Simulation summary

Hf1 N2 W1 (space group P-6m2, No. 187) / PET-OMAD-S (machine-learned potential) / shear modulus (Hill average): 133.2 GPa / Young's modulus (Hill average): 346.7 GPa / elastic constant C11: 461.5 GPa / elastic constant C12: 204.8 GPa / elastic constant C13: 216.0 GPa / elastic constant C33: 423.4 GPa
Co3Ag3Sn2 (space group R3m), spins ferromagnetic / PBE / density of states within about 0.2 eV of the Fermi level: 0.864 states/eV per atom / spin polarisation near the Fermi level: -51.82 % / largest spin moment on one atom: 1.734 μB
Co1 Fe3 Ni2 (space group P3m1, No. 156) / PBEsol / formation energy: 0.02 eV per atom
Ge1 Pd2 Si1 (space group P21, No. 4) / PBEsol / volume: 14.9 Å³ per atom
As2 Nb3 P2 Ta1 (space group Cm, No. 8) / TPSS / density of states within about 0.2 eV of the Fermi level: 0.167 states/eV per atom
Ga2 Pt2 Sr1 Ti1 (space group Imm2, No. 44), pressure: 0.5 GPa / PBEsol / calculated band gap: 0.00 eV
Nb2S3Se (space group P3m1) / revTPSS / density of states within about 0.2 eV of the Fermi level: 0.868 states/eV per atom
potassium tetrasilicate (space group P-1, No. 2) / PBEsol / longest distance from K to its first shell of neighbours: 3.062 Å
NiHfO3 (space group R3c) / mBJ / largest spin moment on one atom: 1.769 μB
Bi1 Sb1 Sc2 Se4 Te2, sheet, -2% equibiaxial in-plane strain / r²SCAN / hole mass (harmonic mean over directions): 0.416 m_e
tetragonal barium titanate / PBE / density: 5.735 g/cm³ / mean distance to the nearest neighbour: 2.093 Å / lattice constant a: 3.996 Å / lattice constant c: 4.228 Å / mean distance from the Ba site to its 4 nearest neighbours: 2.819 Å; vs observed: density 6.02 g/cm³ (tetragonal, calculated from crystal structure), a = 3.99, c = 4.03 Å (tetragonal perovskite, 298 K, diffraction)
Hf1 Mo1 O8 Zr2 (space group Pmm2, No. 25) / PBEsol (remark: doubtful) / electron effective mass: 1.29 electron masses
B2 MgY (space group Pm-3m, No. 221), initial space group: Pmma / PET-OMat-S (machine-learned potential) / bulk modulus: 40 GPa; vs observed: bulk modulus 42 GPa (Voigt average from measured stiffnesses)
Bi1 In1 O2 Te1 (space group I4mm, No. 107) / r²SCAN (remark: doubtful: it includes the strain energy of another functional's geometry) / formation energy: -1.02 eV per atom
Au1 Fe1 Mn2 O6 (space group R3, No. 146) / r²SCAN / magnetic moment: 0.10 μB per atom
Al1 In3 Pt2 (space group Cmmm, No. 65) / PET-OMat-S (machine-learned potential) / volume: 21.3 Å³ per atom